{"compound": "isolated slab with 6 metal-atom layers built from bulk non-polar Pbcn Hf0.5Zr0.5O2 in the (100) orientation", "system": "4.9 x 5.7 x 5.2 Å reference cell for hkl, interleaved Hf and Zr planes, uncovered surfaces", "method": "r2SCAN+rVV10", "remark": "not checked against measurements; it may have no barrier to the lower form; only metastable", "surface formation energy (mean of both faces) [J/m²]": 2.26, "ΔE_tot w.r.t. the bulk P21/c phase [meV per cation]": 828.5, "E_rel with respect to the lowest minimum located for this film [meV per cation]": 60, "magnitude of the vacuum-level step across the film [eV]": 0.00}